DFT results

Within HSE06 on r2SCAN geometries, a Zn atom (bonded to 4 O at 1.92 to 2.07 Å) in a-InGaZnO4 (low density, 4.75 g/cc) (non-defective cell, melt-quench realization 4) (remark: such values missed their lab check; a learned potential made the glass) is found to have a ⁶⁷Zn quadrupole coupling constant (C_Q) of 33.3 MHz.